Relaxed structures from a DFT study of Be on Al's site in YAl3N4 (Cm)

They can include metastable forms and reference structures, such as a clean host or a free molecule. Learned potentials proposed many of the starting structures, and made any amorphous part.

A periodic cell (Al53BeN72Y18, charge +3), relaxed in r2SCAN:
144
Lattice="-6.4205 -3.2708 -10.0826 -5.9223 -11.4476 0.0128 -11.8446 6.5415 0.0256" pbc="T T T"
Y -12.332 -1.553 -10.055
Y -18.288 -3.319 -10.034
Y -18.286 -9.625 -9.874
Y -18.337 -6.702 -9.812
N -21.234 -8.503 -8.928
N -12.203 -13.058 -8.719
N -12.155 -9.834 -8.749
N -20.005 -8.234 -8.685
N -12.17 -6.505 -8.748
N -18.116 -4.984 -8.699
N -12.195 -3.21 -8.728
N -18.116 -1.658 -8.703
N -12.185 0.13 -8.726
N -18.115 1.638 -8.713
N -15.406 -9.826 -8.607
N -9.512 -8.151 -8.6
N -15.421 -6.519 -8.589
N -9.518 -4.886 -8.606
N -15.451 -3.273 -8.576
N -9.531 -1.616 -8.615
N -15.429 -0.001 -8.567
N -21.352 -4.878 -8.523
Al -10.47 -9.733 -7.988
Al -10.475 -6.514 -7.998
Al -10.494 -3.255 -7.977
Al -16.419 -1.659 -7.951
Al -10.465 0.012 -7.97
Al -16.388 -4.893 -7.949
Al -16.49 1.485 -7.899
Al -10.724 -12.648 -7.8
Al -15.677 -8.175 -7.682
Al -13.58 -9.899 -7.604
Al -13.588 -6.433 -7.609
Al -7.763 -4.898 -7.62
Al -13.671 -3.224 -7.612
Al -7.792 -1.653 -7.616
Al -19.59 -1.631 -7.582
Al -13.656 0.042 -7.577
Al -19.58 -4.931 -7.55
Be -19.454 -8.213 -7.119
N -13.753 -8.169 -6.741
N -13.544 -11.475 -6.59
N -19.367 -6.635 -6.644
N -7.643 -6.533 -6.617
N -13.547 -4.851 -6.612
N -19.487 -3.293 -6.596
N -7.617 -3.264 -6.627
N -13.533 -1.589 -6.621
N -13.449 1.692 -6.593
N -16.857 -8.183 -6.175
N -11.125 -9.787 -6.123
N -11.126 -6.547 -6.133
N -16.961 -4.893 -6.098
N -11.037 -3.261 -6.104
N -16.986 -1.632 -6.084
N -11.024 -0.003 -6.119
N -16.968 1.633 -6.069
N -5.124 -1.581 -6.038
Al -11.979 -8.164 -5.607
Al -17.784 -6.548 -5.599
Al -6.038 -6.549 -5.568
Al -11.942 -4.873 -5.58
Al -17.871 -3.265 -5.57
Al -6.021 -3.269 -5.577
Al -11.924 -1.629 -5.585
Al -11.862 1.629 -5.574
Al -11.975 -11.421 -5.485
Y -9.169 -9.792 -5.023
Y -20.886 -6.547 -5.006
Y -9.184 -6.522 -5.029
Y -15.033 -4.893 -4.987
Y -9.119 -3.293 -4.995
Y -15.043 -1.63 -5.011
Y -9.131 -0.055 -4.98
Y -15.008 1.63 -5.016
Y -14.997 -8.197 -4.859
N -8.987 -11.442 -3.692
N -9.04 -8.15 -3.677
N -14.909 0.005 -3.659
N -14.917 3.268 -3.674
N -12.29 -8.199 -3.603
N -18.162 -6.556 -3.581
N -14.888 -6.515 -3.615
N -6.339 -6.54 -3.553
N -12.238 -4.899 -3.55
N -9.045 -4.923 -3.62
N -18.183 -3.253 -3.552
N -14.887 -3.253 -3.642
N -6.343 -3.281 -3.561
N -9.028 -1.688 -3.613
N -12.217 1.641 -3.554
N -8.992 1.568 -3.624
N -12.227 -1.624 -3.548
N -6.341 -0.016 -3.537
Al -7.322 -8.162 -2.96
Al -13.148 -6.555 -2.93
Al -19.124 -4.892 -2.923
Al -7.314 -4.916 -2.921
Al -13.164 -3.235 -2.921
Al -7.31 -1.668 -2.903
Al -13.2 0.001 -2.922
Al -7.286 1.594 -2.895
Al -13.206 3.261 -2.928
Al -16.432 -6.553 -2.585
Al -4.558 -3.274 -2.586
Al -16.423 -3.246 -2.602
Al -16.4 0.012 -2.558
Al -4.548 -0.017 -2.586
Al -10.502 -8.178 -2.544
Al -10.524 -4.903 -2.511
Al -10.507 -1.66 -2.499
Al -10.481 1.609 -2.529
N -16.293 -4.9 -1.65
N -10.371 -9.831 -1.594
N -4.443 -4.904 -1.588
N -16.271 -1.641 -1.574
N -4.416 -1.64 -1.604
N -10.335 3.282 -1.584
N -10.461 -6.555 -1.481
N -10.367 -0.008 -1.538
N -10.474 -3.299 -1.428
N -7.897 -8.172 -1.096
N -13.652 -6.59 -1.078
N -7.892 -4.913 -1.054
N -13.781 0.003 -1.054
N -1.898 0.006 -1.085
N -13.766 3.271 -1.067
N -13.704 -3.256 -1.045
N -7.872 -1.654 -1.041
N -7.842 1.621 -1.039
Al -14.613 -4.944 -0.839
Al -8.749 -9.822 -0.574
Al -8.769 -6.549 -0.562
Al -2.821 -4.899 -0.576
Al -14.653 -1.637 -0.58
Al -2.805 -1.634 -0.575
Al -8.712 3.268 -0.571
Al -8.77 -3.271 -0.532
Al -8.744 -0.005 -0.526
Y -5.967 -8.168 -0.051
Y -17.728 -4.901 0.027
Y -5.95 -4.886 0.012
Y -5.915 -1.583 0
Y -11.847 3.248 0.024

A periodic cell (Al53BeN72Y18, atomic moments summing to 0.7 μB), relaxed in r2SCAN with forces of up to 0.16 eV/Å left:
144
Lattice="-6.4205 -3.2708 -10.0826 -5.9223 -11.4476 0.0128 -11.8446 6.5415 0.0256" pbc="T T T"
Y -12.351 -8.171 -10.064
Y -12.333 -4.9 -10.06
Y -18.275 -3.295 -10.05
Y -12.331 -1.62 -10.062
Y -18.316 -9.773 -9.983
Y -18.317 -6.581 -9.979
N -21.757 -8.182 -8.806
N -12.235 -13.064 -8.749
N -12.164 -9.815 -8.724
N -12.174 -6.541 -8.719
N -18.075 -4.912 -8.694
N -12.185 -3.257 -8.719
N -18.103 -1.648 -8.712
N -12.159 0.007 -8.708
N -18.168 1.602 -8.735
N -15.391 -9.825 -8.581
N -18.023 -8.183 -8.627
N -9.508 -8.183 -8.612
N -15.394 -6.532 -8.576
N -21.352 -4.926 -8.58
N -9.533 -4.908 -8.614
N -15.423 -3.262 -8.584
N -9.525 -1.638 -8.612
N -15.432 0.015 -8.582
Al -10.535 -13.048 -8.004
Al -10.463 -9.818 -7.982
Al -16.316 -8.178 -7.969
Al -10.477 -6.548 -7.98
Al -16.374 -4.903 -7.954
Al -10.486 -3.268 -7.975
Al -16.398 -1.635 -7.971
Al -10.46 0.004 -7.965
Al -16.469 1.591 -7.992
Al -13.639 -9.821 -7.605
Al -13.645 -6.532 -7.6
Al -19.553 -4.958 -7.576
Al -7.784 -4.913 -7.633
Al -13.658 -3.252 -7.603
Al -19.588 -1.65 -7.601
Al -7.774 -1.639 -7.633
Al -13.626 0.05 -7.582
Be -18.878 -8.188 -7.224
N -13.531 -11.459 -6.627
N -13.534 -8.179 -6.624
N -19.366 -6.592 -6.613
N -7.637 -6.548 -6.644
N -13.527 -4.893 -6.623
N -19.465 -3.293 -6.618
N -7.633 -3.275 -6.649
N -13.525 -1.61 -6.615
N -13.435 1.688 -6.619
N -11.036 -9.818 -6.11
N -16.974 -8.178 -6.089
N -11.045 -6.544 -6.108
N -16.927 -4.884 -6.078
N -11.035 -3.272 -6.101
N -16.972 -1.625 -6.104
N -5.118 -1.644 -6.147
N -10.999 -0.018 -6.085
N -16.977 1.633 -6.124
Al -11.92 -11.457 -5.598
Al -11.925 -8.182 -5.591
Al -6.02 -6.538 -5.617
Al -11.925 -4.903 -5.589
Al -17.85 -3.264 -5.594
Al -6.015 -3.274 -5.625
Al -11.917 -1.636 -5.58
Al -17.819 -6.508 -5.544
Al -11.892 1.598 -5.541
Y -20.92 -6.564 -5.067
Y -15.009 1.653 -5.091
Y -9.108 -9.813 -5.016
Y -15.033 -8.186 -5.012
Y -9.124 -6.534 -5.016
Y -15.003 -4.897 -4.995
Y -9.113 -3.275 -5.009
Y -15.04 -1.623 -5.021
Y -9.077 -0.016 -4.998
N -8.99 -11.48 -3.7
N -9.009 -8.169 -3.672
N -14.907 -6.554 -3.665
N -9.015 -4.907 -3.65
N -14.908 -3.247 -3.662
N -14.913 0.035 -3.695
N -8.985 1.635 -3.667
N -14.918 3.26 -3.7
N -12.245 -8.178 -3.551
N -6.336 -6.535 -3.58
N -18.19 -3.259 -3.567
N -6.332 -3.277 -3.58
N -8.997 -1.653 -3.646
N -6.329 -0.008 -3.576
N -18.164 -6.552 -3.543
N -12.252 -4.905 -3.548
N -12.241 -1.633 -3.541
N -12.226 1.629 -3.533
Al -7.3 -8.168 -2.947
Al -13.202 -6.546 -2.913
Al -19.129 -4.915 -2.926
Al -7.297 -4.905 -2.932
Al -13.203 -3.261 -2.913
Al -7.283 -1.646 -2.925
Al -13.215 0.003 -2.93
Al -7.278 1.636 -2.928
Al -13.22 3.26 -2.942
Al -10.485 -8.174 -2.555
Al -16.411 -6.554 -2.582
Al -16.427 -3.252 -2.598
Al -4.551 -3.276 -2.608
Al -16.398 0.018 -2.584
Al -4.552 -0.018 -2.601
Al -10.464 1.63 -2.555
Al -10.495 -4.906 -2.534
Al -10.481 -1.642 -2.538
N -16.338 -4.898 -1.651
N -10.351 -9.83 -1.596
N -4.442 -4.905 -1.603
N -16.288 -1.625 -1.595
N -4.434 -1.646 -1.608
N -10.342 0.004 -1.563
N -10.351 3.275 -1.58
N -10.392 -6.548 -1.54
N -10.386 -3.272 -1.53
N -7.868 -8.174 -1.081
N -13.801 -6.524 -1.057
N -7.863 -4.909 -1.063
N -13.801 -3.281 -1.058
N -7.845 -1.639 -1.058
N -13.784 -0.007 -1.066
N -1.935 -0.005 -1.096
N -7.844 1.644 -1.061
N -13.791 3.262 -1.079
Al -8.742 -9.816 -0.564
Al -14.734 -4.902 -0.644
Al -2.828 -4.914 -0.579
Al -14.676 -1.641 -0.556
Al -2.823 -1.644 -0.581
Al -8.742 3.28 -0.551
Al -8.757 -6.543 -0.544
Al -8.746 -3.268 -0.535
Al -8.727 0.003 -0.542
Y -5.938 -8.159 -0.009
Y -17.767 -4.913 0.022
Y -11.869 3.241 0.005

A periodic cell (Al53BeN72Y18, charge +2, atomic moments summing to 0.7 μB), relaxed in r2SCAN with forces of up to 0.13 eV/Å left:
144
Lattice="-6.4205 -3.2708 -10.0826 -5.9223 -11.4476 0.0128 -11.8446 6.5415 0.0256" pbc="T T T"
Y -18.295 -3.334 -10.048
Y -18.344 -9.617 -9.833
Y -18.361 -6.71 -9.83
N -12.169 -9.833 -8.764
N -21.476 -8.178 -8.761
N -20.049 -8.171 -8.806
N -12.177 -6.515 -8.76
N -12.207 -13.097 -8.746
N -18.114 -4.998 -8.709
N -12.204 -3.217 -8.74
N -18.127 -1.674 -8.717
N -12.192 0.114 -8.732
N -18.132 1.62 -8.725
N -15.412 -9.825 -8.609
N -9.525 -8.177 -8.618
N -15.413 -6.521 -8.595
N -21.352 -4.921 -8.57
N -9.533 -4.897 -8.621
N -15.456 -3.272 -8.587
N -9.541 -1.623 -8.629
N -15.441 0.008 -8.581
Al -10.549 -13.001 -7.966
Al -10.477 -9.806 -8.007
Al -10.482 -6.536 -8.01
Al -16.393 -4.898 -7.959
Al -10.5 -3.26 -7.99
Al -16.429 -1.65 -7.966
Al -10.469 0.006 -7.982
Al -16.477 1.542 -7.945
Al -15.685 -8.174 -7.689
Al -13.586 -9.907 -7.619
Al -13.591 -6.438 -7.616
Al -19.598 -4.943 -7.575
Al -7.776 -4.909 -7.636
Al -13.677 -3.224 -7.622
Al -7.772 -1.667 -7.643
Al -19.608 -1.647 -7.599
Al -13.672 0.049 -7.595
Be -19.5 -8.175 -7.216
N -13.751 -8.176 -6.742
N -13.554 -11.49 -6.62
N -19.38 -6.625 -6.641
N -7.659 -6.547 -6.634
N -13.551 -4.853 -6.62
N -19.498 -3.304 -6.61
N -7.632 -3.281 -6.641
N -13.541 -1.584 -6.633
N -13.459 1.725 -6.649
N -16.86 -8.174 -6.183
N -11.125 -9.8 -6.141
N -11.13 -6.553 -6.142
N -16.963 -4.894 -6.108
N -11.046 -3.261 -6.114
N -16.999 -1.636 -6.102
N -5.11 -1.637 -6.124
N -11.031 0.002 -6.131
N -16.972 1.623 -6.096
Al -11.95 -11.47 -5.579
Al -11.985 -8.177 -5.621
Al -17.8 -6.544 -5.605
Al -6.044 -6.548 -5.596
Al -11.949 -4.876 -5.584
Al -17.879 -3.269 -5.584
Al -6.02 -3.278 -5.609
Al -11.933 -1.623 -5.593
Al -11.878 1.644 -5.612
Y -15.006 1.646 -5.053
Y -9.181 -9.781 -5.035
Y -20.913 -6.542 -5.035
Y -9.19 -6.524 -5.036
Y -15.038 -4.889 -4.994
Y -9.125 -3.29 -5.007
Y -15.059 -1.622 -5.029
Y -9.125 -0.049 -5.002
Y -15 -8.193 -4.867
N -8.996 -11.437 -3.714
N -9.047 -8.143 -3.675
N -14.894 -3.24 -3.666
N -14.917 0.023 -3.687
N -14.92 3.274 -3.692
N -12.301 -8.191 -3.6
N -18.153 -6.546 -3.576
N -14.889 -6.51 -3.626
N -6.349 -6.537 -3.571
N -12.248 -4.894 -3.552
N -9.059 -4.92 -3.629
N -18.185 -3.253 -3.559
N -6.35 -3.285 -3.579
N -9.033 -1.68 -3.63
N -12.235 -1.617 -3.562
N -6.338 -0.028 -3.579
N -8.994 1.566 -3.636
N -12.223 1.651 -3.577
Al -7.324 -8.16 -2.96
Al -13.17 -6.538 -2.906
Al -19.134 -4.891 -2.941
Al -7.324 -4.915 -2.934
Al -13.18 -3.23 -2.928
Al -7.309 -1.665 -2.927
Al -13.21 0.014 -2.942
Al -7.282 1.589 -2.917
Al -13.209 3.273 -2.944
Al -16.41 -6.532 -2.571
Al -4.564 -3.273 -2.607
Al -16.408 -3.245 -2.596
Al -16.405 0.017 -2.577
Al -4.557 -0.016 -2.609
Al -10.518 -8.166 -2.546
Al -10.536 -4.902 -2.512
Al -10.514 -1.655 -2.515
Al -10.487 1.614 -2.545
N -10.376 -9.829 -1.611
N -16.25 -4.885 -1.634
N -4.451 -4.898 -1.606
N -16.273 -1.626 -1.589
N -4.427 -1.638 -1.622
N -10.372 -0.003 -1.551
N -10.341 3.281 -1.594
N -10.492 -6.544 -1.469
N -10.479 -3.288 -1.442
N -7.896 -8.167 -1.094
N -13.699 -6.579 -1.051
N -7.905 -4.911 -1.065
N -13.704 -3.215 -1.066
N -7.874 -1.653 -1.058
N -13.782 0.019 -1.076
N -1.913 0.005 -1.105
N -7.845 1.618 -1.054
N -13.774 3.275 -1.08
Al -14.614 -4.894 -0.668
Al -8.752 -9.821 -0.585
Al -8.787 -6.549 -0.564
Al -2.829 -4.897 -0.59
Al -14.657 -1.62 -0.579
Al -2.814 -1.632 -0.593
Al -8.723 3.267 -0.572
Al -8.778 -3.268 -0.543
Al -8.748 -0.005 -0.541
Y -5.952 -8.192 -0.037
Y -17.732 -4.925 0
Y -5.955 -4.897 -0.003
Y -5.919 -1.59 -0.011
Y -5.913 1.714 0.013
Y -11.854 3.236 0.012

A periodic cell (Al26BeN36Y9, charge -1), relaxed in r2SCAN with forces of up to 0.15 eV/Å left:
72
Lattice="0 -9.8123 0 9.1326 0 5.0285 -8.6343 -4.9061 5.0669" pbc="T T T"
Y 0.089 -9.802 0.051
N 0.027 -8.101 1.344
N 0.027 -1.69 1.346
N 0.126 -4.897 1.399
Al 1.779 -8.188 2.023
Al 1.78 -1.597 2.022
Al 1.851 -4.896 2.106
Al -1.393 -8.149 2.494
Al -1.365 -4.897 2.502
Al -1.393 -1.646 2.493
N 4.843 -8.213 3.445
N 4.706 -4.899 3.436
N 4.843 -1.588 3.444
N -1.226 -9.805 3.452
N -1.274 -6.526 3.511
N -1.273 -3.268 3.511
N 1.274 -8.168 3.919
N 1.274 -1.616 3.917
N -4.654 -9.8 3.959
N -4.671 -6.514 3.956
N 1.264 -4.891 3.971
N -4.668 -3.271 3.956
Al -5.616 -4.892 4.437
Al -5.529 -11.444 4.48
Al 0.395 -9.798 4.456
Al -5.527 -8.156 4.478
Al 6.38 -8.135 4.529
Al 0.378 -6.543 4.475
Al 6.319 -4.894 4.472
Al 0.377 -3.243 4.476
Al 6.383 -1.655 4.528
Y 3.252 -8.187 4.941
Y 3.254 -1.603 4.938
Y 3.202 -4.894 5.045
Y -2.776 -13.12 5.147
Y -8.617 -11.4 5.062
Y -2.725 -9.806 5.052
Y -8.615 -8.205 5.06
Y -2.775 -6.485 5.146
N -6.252 -4.892 6.247
N 3.348 -9.803 6.335
N 3.365 -6.572 6.34
N 3.365 -3.215 6.338
N -2.558 -11.427 6.406
N -2.557 -8.18 6.405
N -5.828 -11.45 6.533
N 0.109 -9.801 6.504
N -5.828 -8.152 6.532
N 6.008 -8.164 6.537
N 0.133 -6.566 6.5
N -2.454 -4.896 6.5
N 6.011 -4.894 6.509
N 0.132 -3.224 6.502
N 6.008 -1.627 6.534
Al -0.852 -11.429 7.137
Al 5.035 -9.802 7.12
Al -0.851 -8.173 7.137
Al 5.044 -6.536 7.134
Al 5.043 -3.253 7.133
Al -0.741 -4.895 7.157
Al 1.881 -3.232 7.45
Al -4.015 -11.482 7.544
Al 1.886 -9.806 7.466
Al -4.016 -8.128 7.541
Al 1.88 -6.562 7.452
Be -3.296 -4.901 7.905
N 1.932 -4.897 8.357
N 2.008 -11.433 8.467
N 2.01 -8.177 8.465
N -1.415 -14.706 9.035
N -1.403 -11.407 9.018
N -1.402 -8.194 9.018

A periodic cell (Al53BeN72Y18, charge -1), relaxed in r2SCAN with forces of up to 0.14 eV/Å left:
144
Lattice="-6.4205 -3.2708 -10.0826 -5.9223 -11.4476 0.0128 -11.8446 6.5415 0.0256" pbc="T T T"
Y -12.316 -4.896 -10.065
Y -12.316 -1.613 -10.068
Y -18.329 -9.762 -9.979
Y -24.088 -8.181 -10.009
Y -18.329 -6.589 -9.974
N -21.772 -8.184 -8.868
N -12.28 -13.021 -8.749
N -12.168 -9.807 -8.724
N -12.178 -6.543 -8.726
N -18.078 -4.914 -8.702
N -12.196 -3.254 -8.725
N -18.114 -1.658 -8.72
N -12.167 0.014 -8.713
N -18.213 1.561 -8.738
N -15.389 -9.823 -8.582
N -18.013 -8.178 -8.629
N -9.514 -8.184 -8.622
N -15.386 -6.531 -8.575
N -21.356 -4.931 -8.6
N -9.555 -4.908 -8.617
N -15.429 -3.261 -8.589
N -9.545 -1.635 -8.612
N -15.437 0.018 -8.598
Al -16.47 1.66 -8.052
Al -10.463 -9.833 -7.991
Al -16.314 -8.177 -7.974
Al -22.381 -6.577 -8.037
Al -10.481 -6.551 -7.985
Al -16.379 -4.904 -7.959
Al -10.495 -3.265 -7.98
Al -16.406 -1.62 -7.984
Al -10.468 0.008 -7.97
Al -13.64 -9.827 -7.606
Al -13.643 -6.531 -7.603
Al -19.562 -4.962 -7.589
Al -7.801 -4.922 -7.642
Al -13.667 -3.25 -7.61
Al -19.595 -1.65 -7.606
Al -7.791 -1.628 -7.64
Al -13.641 0.055 -7.594
Be -18.876 -8.179 -7.231
N -7.655 -3.274 -6.654
N -13.544 -11.451 -6.612
N -13.535 -8.18 -6.627
N -19.356 -6.582 -6.611
N -7.66 -6.557 -6.637
N -13.531 -4.892 -6.628
N -19.469 -3.296 -6.628
N -13.531 -1.61 -6.625
N -13.433 1.675 -6.611
N -5.123 -1.655 -6.169
N -16.992 1.641 -6.151
N -11.032 -9.824 -6.113
N -16.981 -8.179 -6.094
N -11.052 -6.546 -6.113
N -16.923 -4.879 -6.084
N -11.044 -3.272 -6.107
N -16.983 -1.62 -6.117
N -10.997 -0.021 -6.089
Al -11.918 -11.469 -5.615
Al -11.927 -8.189 -5.593
Al -6.029 -6.528 -5.638
Al -11.93 -4.904 -5.594
Al -17.855 -3.263 -5.6
Al -6.025 -3.274 -5.646
Al -11.924 -1.633 -5.588
Al -17.819 -6.502 -5.543
Al -11.897 1.595 -5.545
Y -20.924 -6.562 -5.09
Y -15.027 1.662 -5.121
Y -9.101 -9.819 -5.018
Y -15.04 -8.196 -5.021
Y -9.136 -6.537 -5.011
Y -15.005 -4.898 -4.996
Y -9.122 -3.279 -5.009
Y -15.051 -1.608 -5.037
Y -9.083 -0.021 -4.989
N -8.969 -11.487 -3.707
N -9.006 -8.172 -3.672
N -14.898 -6.566 -3.686
N -14.9 -3.233 -3.687
N -14.91 0.049 -3.71
N -8.976 1.632 -3.664
N -14.913 3.264 -3.718
N -12.232 -8.184 -3.554
N -18.154 -6.557 -3.551
N -6.333 -6.531 -3.587
N -12.248 -4.904 -3.556
N -9.013 -4.907 -3.645
N -18.186 -3.253 -3.578
N -6.326 -3.277 -3.582
N -8.991 -1.661 -3.639
N -6.318 -0.014 -3.578
N -12.233 -1.628 -3.549
N -12.213 1.628 -3.535
Al -7.293 -8.168 -2.954
Al -13.215 3.263 -2.957
Al -13.202 -6.55 -2.919
Al -19.108 -4.919 -2.91
Al -7.292 -4.905 -2.935
Al -13.206 -3.256 -2.919
Al -7.273 -1.649 -2.926
Al -13.215 0.011 -2.941
Al -7.267 1.632 -2.933
Al -16.396 -6.547 -2.586
Al -16.414 -3.257 -2.608
Al -4.537 -3.273 -2.616
Al -16.392 0.02 -2.594
Al -4.531 -0.023 -2.609
Al -10.456 1.633 -2.553
Al -10.477 -8.179 -2.549
Al -10.495 -4.906 -2.53
Al -10.479 -1.645 -2.536
N -16.315 -4.895 -1.69
N -10.333 -9.839 -1.599
N -4.438 -4.902 -1.611
N -16.279 -1.624 -1.612
N -4.416 -1.645 -1.612
N -10.333 0.002 -1.565
N -10.338 3.278 -1.59
N -10.395 -6.549 -1.536
N -10.388 -3.272 -1.523
N -7.872 -8.17 -1.089
N -13.789 -6.531 -1.077
N -7.863 -4.908 -1.063
N -13.79 -3.275 -1.078
N -7.836 -1.642 -1.055
N -13.782 -0.005 -1.078
N -1.892 -0.005 -1.085
N -7.832 1.64 -1.064
N -13.794 3.26 -1.094
Al -8.715 -9.831 -0.563
Al -14.736 -4.902 -0.592
Al -2.824 -4.914 -0.589
Al -14.672 -1.648 -0.569
Al -2.795 -1.63 -0.584
Al -8.733 3.285 -0.557
Al -8.758 -6.545 -0.544
Al -8.746 -3.267 -0.533
Al -8.719 0.004 -0.542
Y -5.94 -8.147 -0.022
Y -5.926 -4.907 0.012
Y -11.854 -0.026 0.023
Y -11.872 3.229 -0.012

A periodic cell (Al53BeN72Y18, charge -1), relaxed in r2SCAN with forces of up to 0.12 eV/Å left:
144
Lattice="-6.4205 -3.2708 -10.0826 -5.9223 -11.4476 0.0128 -11.8446 6.5415 0.0256" pbc="T T T"
Y -12.343 -8.176 -10.068
Y -12.315 -4.895 -10.064
Y -12.312 -1.614 -10.064
Y -18.32 -9.76 -9.977
Y -24.089 -8.18 -10.007
Y -18.323 -6.591 -9.976
N -21.762 -8.184 -8.86
N -12.278 -13.022 -8.745
N -12.166 -9.809 -8.723
N -12.175 -6.54 -8.725
N -18.078 -4.915 -8.702
N -12.194 -3.255 -8.722
N -18.112 -1.659 -8.717
N -12.166 0.015 -8.712
N -18.209 1.562 -8.735
N -15.389 -9.822 -8.58
N -18.018 -8.177 -8.62
N -9.513 -8.185 -8.619
N -15.387 -6.531 -8.574
N -21.353 -4.931 -8.598
N -9.552 -4.908 -8.614
N -15.428 -3.262 -8.587
N -9.544 -1.634 -8.61
N -15.436 0.017 -8.596
Al -10.461 -9.835 -7.989
Al -16.319 -8.176 -7.959
Al -22.379 -6.577 -8.033
Al -10.478 -6.55 -7.983
Al -16.378 -4.905 -7.959
Al -10.493 -3.265 -7.978
Al -16.405 -1.622 -7.982
Al -10.468 0.009 -7.968
Al -16.467 1.659 -8.048
Al -13.638 -9.826 -7.605
Al -13.642 -6.531 -7.603
Al -19.562 -4.965 -7.59
Al -7.798 -4.922 -7.64
Al -13.666 -3.251 -7.607
Al -19.593 -1.652 -7.604
Al -7.789 -1.627 -7.636
Al -13.642 0.056 -7.595
Be -18.943 -8.175 -7.264
N -7.652 -3.275 -6.651
N -13.543 -11.45 -6.609
N -13.526 -8.179 -6.63
N -19.359 -6.592 -6.615
N -7.656 -6.558 -6.635
N -13.529 -4.892 -6.625
N -19.468 -3.299 -6.627
N -13.531 -1.608 -6.623
N -13.437 1.682 -6.615
N -5.121 -1.655 -6.165
N -11.028 -9.825 -6.112
N -16.948 -8.179 -6.077
N -11.048 -6.545 -6.112
N -16.927 -4.884 -6.086
N -11.043 -3.27 -6.105
N -16.982 -1.623 -6.115
N -11.001 -0.017 -6.09
N -16.989 1.64 -6.146
Al -11.917 -11.469 -5.612
Al -11.92 -8.189 -5.596
Al -6.027 -6.53 -5.636
Al -11.928 -4.903 -5.591
Al -17.854 -3.267 -5.599
Al -6.022 -3.274 -5.642
Al -11.924 -1.631 -5.587
Al -11.893 1.608 -5.552
Al -17.814 -6.517 -5.549
Y -20.922 -6.564 -5.084
Y -15.024 1.664 -5.115
Y -9.099 -9.819 -5.015
Y -15.014 -8.196 -5.009
Y -9.132 -6.536 -5.009
Y -15.009 -4.899 -4.997
Y -9.121 -3.277 -5.008
Y -15.05 -1.612 -5.034
Y -9.087 -0.019 -4.99
N -8.966 -11.487 -3.704
N -9.003 -8.172 -3.67
N -14.893 -6.559 -3.678
N -14.898 -3.237 -3.685
N -14.908 0.047 -3.708
N -8.972 1.626 -3.657
N -14.911 3.264 -3.714
N -12.232 -8.184 -3.555
N -18.152 -6.558 -3.551
N -6.329 -6.532 -3.586
N -12.242 -4.903 -3.554
N -9.008 -4.905 -3.645
N -18.183 -3.254 -3.576
N -6.324 -3.276 -3.579
N -8.989 -1.659 -3.64
N -6.313 -0.014 -3.575
N -12.231 -1.628 -3.548
N -12.213 1.629 -3.535
Al -7.289 -8.168 -2.952
Al -13.212 3.263 -2.954
Al -13.197 -6.547 -2.914
Al -19.105 -4.92 -2.909
Al -7.288 -4.904 -2.933
Al -13.204 -3.258 -2.919
Al -7.272 -1.648 -2.926
Al -13.211 0.011 -2.941
Al -7.263 1.628 -2.928
Al -16.395 -6.547 -2.584
Al -16.41 -3.259 -2.604
Al -4.535 -3.273 -2.613
Al -16.39 0.019 -2.592
Al -4.528 -0.023 -2.607
Al -10.456 1.633 -2.552
Al -10.474 -8.179 -2.548
Al -10.49 -4.905 -2.53
Al -10.476 -1.644 -2.535
N -16.313 -4.896 -1.684
N -10.331 -9.838 -1.598
N -4.436 -4.903 -1.609
N -16.276 -1.625 -1.61
N -4.413 -1.645 -1.609
N -10.332 0.001 -1.562
N -10.334 3.278 -1.587
N -10.391 -6.548 -1.536
N -10.383 -3.272 -1.523
N -7.868 -8.17 -1.087
N -13.782 -6.531 -1.071
N -7.859 -4.908 -1.061
N -13.786 -3.275 -1.076
N -7.834 -1.641 -1.055
N -13.78 -0.004 -1.077
N -1.89 -0.005 -1.083
N -7.828 1.638 -1.06
N -13.791 3.26 -1.09
Al -8.712 -9.831 -0.562
Al -14.731 -4.902 -0.587
Al -2.822 -4.914 -0.587
Al -14.668 -1.647 -0.568
Al -2.793 -1.63 -0.581
Al -8.728 3.284 -0.556
Al -8.754 -6.544 -0.541
Al -8.742 -3.268 -0.53
Al -8.717 0.004 -0.54
Y -5.936 -8.151 -0.02
Y -11.852 -0.026 0.024
Y -11.868 3.229 -0.009

A periodic cell (Al26BeN36Y9, charge +3), relaxed in HSE06 with forces of up to 0.38 eV/Å left:
72
Lattice="0 -9.8123 0 9.1326 0 5.0285 -8.6343 -4.9061 5.0669" pbc="T T T"
Y 0.182 -9.803 0.166
N 0.138 -8.085 1.404
N 0.143 -4.912 1.392
N 0.132 -1.699 1.399
Al 1.858 -4.844 2.122
Al 1.769 -1.821 2.182
Al 1.626 -7.685 2.302
Al -1.373 -8.158 2.512
Al -1.345 -4.899 2.518
Al -1.358 -1.654 2.515
Be 4.713 -9.855 2.864
N 4.869 -8.292 3.345
N -1.165 -9.803 3.439
N 4.732 -4.907 3.435
N 4.876 -1.569 3.404
N -1.308 -6.528 3.586
N -1.328 -3.277 3.594
N -4.598 -9.823 3.949
N -4.556 -6.58 3.889
N -4.604 -3.276 3.936
N 1.26 -4.889 3.992
N 1.326 -1.644 4.007
N 1.308 -8.099 4.065
Al -5.51 -4.948 4.083
Al -5.475 -8.199 4.44
Al 6.444 -8.208 4.424
Al -5.488 -11.437 4.45
Al 0.425 -9.8 4.493
Al 6.341 -4.904 4.463
Al 0.365 -3.26 4.519
Al 6.453 -1.625 4.46
Al 0.351 -6.495 4.572
Y -2.673 -9.809 5.017
Y 3.347 -8.194 4.979
Y 3.22 -4.909 5.047
Y 3.329 -1.643 4.995
Y -8.618 -8.201 5.062
Y -2.79 -6.418 5.217
Y -2.815 -13.209 5.254
N -5.755 -5.222 6.108
N -2.569 -11.487 6.337
N 3.376 -9.817 6.34
N -2.563 -8.125 6.338
N 3.425 -6.576 6.351
N -4.556 -4.961 6.387
N 3.429 -3.257 6.37
N 0.102 -9.808 6.501
N 6.08 -8.201 6.454
N 0.12 -6.554 6.527
N 6.074 -4.91 6.493
N 0.133 -3.245 6.515
N 6.08 -1.625 6.482
N -5.792 -11.402 6.587
N -5.787 -8.167 6.56
Al -0.852 -11.431 7.119
Al 5.092 -9.822 7.102
Al -0.854 -8.192 7.133
Al 5.157 -6.578 7.069
Al 5.152 -3.25 7.099
Al 1.95 -12.961 7.434
Al 1.943 -6.677 7.42
Al -0.104 -4.9 7.445
Al -3.991 -11.456 7.53
Al 1.903 -9.813 7.464
Al -3.992 -8.168 7.528
N 1.825 -4.916 8.284
N 2.021 -11.426 8.495
N 2.029 -8.203 8.49
N -1.415 -11.439 8.966
N -1.389 -8.196 8.984
N -1.198 -4.91 8.999
Y 0.483 -11.406 10.065
